Calculated properties

Formula & Case & Method & Remark & Diagonal component of the surface stress tensor along the 5.16 Å cell edge (tension positive) [N/m] & Tension-positive surface stress at right angles to the cell's 5.16 Å side [N/m] & Absolute off-diagonal component of the surface stress tensor, with one axis along the 5.16 Å cell edge [N/m] \\
\hline
antipolar Pbca ZrO$_{2}$ (100) slab in vacuum (6 cation layers) & indexed on a 10.1 × 5.3 × 5.1 Å cell, at +1.5% biaxial strain, bare & r²SCAN+rVV10 & not checked against measurements; it may have no barrier to the lower form; only metastable & -2.77 & 0.00 & 0.00 \\